MgMn2ReO6 in R3, No. 146
functional: PBE+U
magnetization M: 0.10 μB per atom

Cs2TeO3 in P321
functional: DFT-r2SCAN
electronic contribution to the dielectric constant from r2SCAN: 2.88